| crystal | case | method | remark | log10 of the uptake rate on oxidised Cu over that on SiOCH (250 °C) | log10 of the uptake rate on oxidised Cu over that on SiOCH (350 °C) |
|---|---|---|---|---|---|
| Cu2O(100) model of Cu native oxide (5.6 bridging OH nm⁻²) compared with the methylated amorphous SiO2 model of SiOCH (2.8 Si-CH3 nm⁻², 1.4 OH nm⁻²) | initial uptake of bis(ethylcyclopentadienyl)ruthenium with no inhibitor, precursor at 10 Pa | transition-state theory on HSE06-D3(BJ)//r2SCAN+rVV10 (no better than guessing on published processes) | r2SCAN+rVV10 missed its lab check on sticking probabilities; first steps on ideal surfaces, not a film's selectivity; one patch of a glass that a learned potential made; the slab may have a lower form; this approach missed its lab check on selectivity; uptake on SiOCH may be too high; uptake on oxidised Cu may be too high | 10.2 | 8.0 |